DFT results

Q: What does r²SCAN give for a Cd₄Pt(110) slab in Im3̄m (remark: on (110), next to Pt)?
A: The energy of H2's fragments side by side in r2SCAN is -0.72 eV.

Q: What does r²SCAN give for VScO₃ in Ibca?
A: The density is 4.31 g/cm³, the energy above competing phases is 25 meV/atom and the cohesive energy is 6.66 eV/atom.

Q: What does the RPA on formation and cohesion (on r²SCAN's orbitals) give for Pt₈Ge in I4/mmm?
A: The formation energy by the RPA is -0.11 eV per atom and the cohesive energy by the RPA is 5.50 eV per atom.

Q: What does r²SCAN give for Si9O4N6 in P21?
A: The formation energy is -1.61 eV per atom.

Q: What does r²SCAN+rVV10 give for TmLuO₄ in P2/m?
A: The volume is 12.1 Å³ per atom.

Task: estimate the HSE result for IrTi₈Al₁₅O₄₀ in P1.
Answer: net magnetic moment 0.00 μB per atom

Task: estimate the r²SCAN result for ThSc₂KTe₂ in P4/mmm.
Answer: bulk modulus 42 GPa

Q: What does r²SCAN give for the (321) surface of TiPd12 in Im-3?
A: The work function is 4.78 eV.